Calculated properties

r2SCAN gives an In atom (with a share of the trapped electrons; neighbours O at 2.15, 2.18 and 2.18 Å; nearest metal In at 3.07 Å; 2.86 Å from the defect) at interstitial H (charge -1; as a hydroxyl; nearest metals Zn at 2.4 Å, Zn at 2.5 Å, In at 2.5 Å, Zn at 2.5 Å and In at 2.9 Å) in a-InGaZnO (In:Ga:Zn = 5:1:6) (remark: such values missed their lab check, which had only other elements; a learned potential made the glass; metals trap two of the electrons, and in HSE06 such forms are almost never as stable as charge +1; includes a lasting rearrangement of the glass; the sign means little, as η is near 1) a ¹¹⁵In quadrupolar coupling constant C_Q of -353 MHz and a quadrupolar asymmetry parameter ηQ of 0.94.